Simulation summary

When potassium tetrafluorogallate in No. 119 is calculated with PBE, the electron band mass is 0.67 m_0.
When Ba₂SrZr₃O₉ in No. 99 (same cell size and shape as Ba₂SrTi₃O₉) is calculated with vdW-DF-cx, the electron band mass is 0.54 m_0.
We ran revPBE on Ti₃GeO₈ in No. 8 ((100) in-plane biaxial strain of -1.5%) (remark: doubtful) and found that its electron band mass is 0.90 m_0.
When Zn2SnGeN4 in Pc (+1.5% uniaxial strain along [001]) is calculated with LDA (remark: doubtful: the differences between the cells may be largely numerical noise or rounding), the electron band mass is 0.10 m_0.
When GeSi₂N₄ in No. 6 ((100) in-plane biaxial strain of -1%) is calculated with PBE+D3 (remark: doubtful), the electron band mass is 0.57 m_0.
When MgSnZn₂O₄ in No. 8 (under uniaxial strain of +4.5% in the [001] direction, other dimensions fixed) is calculated with rev-vdW-DF2, the electron band mass is 0.24 m_0.
We ran r2SCAN on HZO in No. 115 (at 6 GPa) and found that its electron band mass is 0.86 m_0.
We ran rev-vdW-DF2 on SnGeSSe in No. 6 ((001) in-plane biaxial strain of -1%) and found that its electron band mass is 0.24 m_0.
When InGa3O6 in Cm is calculated with PBE, the electron band mass is 0.18 m_0.
We ran revPBE on ZrSiN₂O in No. 9 and found that its electron band mass is 2.15 m_0.
We ran PBE on Ga2B3N3P2 in Cm (at 5 GPa) and found that its electron band mass is 0.41 m_0.
When BaCaTi₂O₆ in No. 123 (-1% [110] uniaxial strain) is calculated with PBEsol, the electron band mass is 0.56 m_0.
When MgZnCl₄ in No. 12 ((100) in-plane biaxial strain of -1.6%) is calculated with r²SCAN+D4 (remark: doubtful), the electron band mass is 0.50 m_0.
We ran mBJ on LiInS2 in P3m1 and found that its electron band mass is 0.29 m_0.
When Pb₂HfTiO₆ in No. 99 is calculated with r2SCAN (remark: doubtful), the electron band mass is 1.06 m_0.
When MgZnO₂ in No. 156 is calculated with PBE, the electron band mass is 0.26 m_0.